First-principles data

Formula; Space group; Case; Functional; Remark; Result
orthorhombic ScAlN2(010) [wurtzite (10-10)] deposited on orthorhombic Na2S5(110); -; -; r2SCAN+rVV10 with HSE06 band edges; -; "valence offset (film less substrate) 0.289 eV; conduction offset (film less substrate) 1.72 eV"
Fm-3m TiC(100) on Fm-3m NbN(100), fit 2; -; -; r2SCAN+rVV10; -; "work of separation 1.80 J/m²; shortest distance across 2.07 Å; contact potential 1.67 eV"
C2/m AlNbO4(001) on Pnma MoO3(100); -; -; r2SCAN+rVV10; -; "work of separation 0.293 J/m²; shortest distance across 2.38 Å; interface dipole 0.321 eV"
P63/mcm Zr5Ge3(10-10) on Pnma LaGaO3(100); -; -; r2SCAN+rVV10 with HSE06 band edges; this method failed a lab check: a barrier's change between two metals on one substrate; "electron barrier 1.83 eV; hole barrier 3.67 eV"
Ta2Si; I4/mcm; species: Mg, start: crystal; DFT-r2SCAN; -; "energy given off on taking up solid Mg 0.00 eV per Mg atom; mass that the first step takes up as Mg 0.0 %"
hexagonal YGa2(10-11) grown on cubic BAs(110); -; -; r2SCAN+rVV10; -; "shortest distance across 2.14 Å; interface dipole -0.962 eV"
W(110) on polar orthorhombic hafnia-structured HfO2(210); -; -; r2SCAN+rVV10; this method failed a lab check: a work of adhesion's change between two substrates; "work of separation 1.78 J/m²; work of adhesion (at most twice the metal's surface energy) 1.78 J/m²; contact angle 123 degrees"
RhGe/InAlAs2(110) interface; -; -; DFT-r2SCAN; -; interface energy 0.893 J/m²
cation-ordered rock-salt Li3NbO4(100) contacted by 3C-Ag(100); -; -; r2SCAN+rVV10 with HSE06 band edges; this method failed a lab check: a barrier's change between two metals on one substrate; "electron barrier 1.34 eV; hole barrier 4.14 eV"
ilmenite-type CaSnO3(01-12) contacted by tetragonal Ta2Si(101); -; -; r2SCAN+rVV10 with HSE06 band edges; this method failed a lab check: a barrier's change between two metals on one substrate; "electron barrier 0.650 eV; hole barrier 4.15 eV"
C49 ZrSi2(010) grown on InSe(0001) [P63/mmc]; -; -; r2SCAN+rVV10; this method failed a lab check: work of separation; work of separation 1.22 J/m²
Fm-3m CaSe(100) on P-3m1 Ba5Ta4O15(0001); -; -; r2SCAN+rVV10; -; "work of separation 0.471 J/m²; shortest distance across 2.27 Å; interface dipole 1.71 eV"
Pnma LaScO3(100) on F-43m CuBr(110); -; -; r2SCAN+rVV10 with HSE06 band edges; -; "valence offset (film less substrate) -0.872 eV; conduction offset (film less substrate) 2.78 eV"
cubic InSb(110) grown on orthorhombic BaAu2P4(001); -; -; r2SCAN+rVV10; -; shortest distance across 2.55 Å
tetragonal SnO2(100) deposited on calcium ferrite-type SrIn2O4(001); -; -; r2SCAN+rVV10 with HSE06 band edges; -; "valence offset (film less substrate) -1.32 eV; conduction offset (film less substrate) -1.95 eV"
Ir(111) on SrO(001); -; -; r2SCAN+rVV10 with HSE06 band edges; -; electron barrier 2.94 eV
Ti(0001)/1L MoSe2 junction; -; -; r2SCAN+rVV10 with HSE06 band edges; this method failed a lab check: a barrier's change between two contacts, against spectra; "electron barrier 0.753 eV; hole barrier 1.05 eV"
hexagonal GaS(0001) deposited on zinc-blende BN(110); -; -; r2SCAN+rVV10 with HSE06 band edges; -; "valence offset (film less substrate) 1.90 eV; conduction offset (film less substrate) -1.61 eV"
AlAsO4; P3121; -; DFT-r2SCAN; -; "shear modulus 27 GPa; Young's modulus 65 GPa"
tetragonal Ni2B(101) grown on face-centered cubic Au(111), coincidence cell 2; -; -; r2SCAN+rVV10; -; "work of separation 3.01 J/m²; shortest distance across 2.22 Å; contact potential -0.286 eV"
cubic GaAs(110) contacted by monoclinic Nb2Se(100); -; -; r2SCAN+rVV10 with HSE06 band edges; this method failed a lab check: a barrier's change between two metals on one substrate; "electron barrier 0.778 eV; hole barrier 0.528 eV"
I41/amd GdVO4(110) on Pnnm FeAs2(001); -; -; r2SCAN+rVV10 with HSE06 band edges; 4f levels left out; "valence offset (film less substrate) -3.60 eV; conduction offset (film less substrate) -0.464 eV"
Al0.125Ga0.875As0.5625Sb0.4375/In0.125Al0.875P0.75Sb0.25 interface (substrate: GaAs(001)); -; -; HSE06 + spin-orbit coupling; -; "electron barrier from the first layer into the second -0.310 eV; hole barrier from the first layer into the second 0.767 eV; calculated first layer's gap 1.00 eV; calculated second layer's gap 1.46 eV"
cubic ThO2(111) contacted by cubic Ca(111), coincidence cell 2; -; -; r2SCAN+rVV10 with HSE06 band edges; this method failed a lab check: a barrier's change between two metals on one substrate; "electron barrier 1.02 eV; hole barrier 5.01 eV"
2L-Sr(OH)2(H2O); -; -; r2SCAN+rVV10; -; "work of separation 0.610 J/m²; shear stiffness 49.2 GPa/nm; gap between the layers' outermost nuclei 0.434 Å"
Pm-3m CoGa(110) on Fm-3m GeTe(100); -; -; r2SCAN+rVV10; -; "shortest distance across 2.57 Å; interface dipole 0.876 eV"
3C-Ag(110) grown on orthorhombic Cu3AsS4(010); -; -; r2SCAN+rVV10; this method failed a lab check: work of separation; work of separation 1.17 J/m²
rhombohedral NdAlO3(10-14) grown on rhombohedral LaAlO3(11-20); -; -; r2SCAN+rVV10; -; "work of separation 3.65 J/m²; shortest distance across 1.89 Å; interface dipole 0.429 eV"
monolayer α-In2Se3 (octahedral In down) on W(111); -; -; r2SCAN+rVV10; the sheet didn't stay whole; "unrelaxed work of separation 4.14 J/m²; spacing 1.68 Å; work function of the contact 4.26 eV; change of vacuum level on adding the sheet -0.172 eV"
SnSbTe3; #11; -; DFT-r2SCAN; the crystal is unstable; energy given off on taking up solid Mg 2.29 eV per Mg atom
orthorhombic SrSi6N8(010) contacted by hexagonal Co(10-10); -; -; r2SCAN+rVV10 with HSE06 band edges; this method failed a lab check: a barrier's change between two metals on one substrate; "electron barrier 2.51 eV; hole barrier 1.93 eV"
Cu alloyed with Pd (T = 600 K); -; -; DFT-r2SCAN; -; "free energy of segregation to grain boundaries -0.188 eV; segregation energy at the deepest site -0.374 eV; volume added per dissolved atom 4.03 Å³"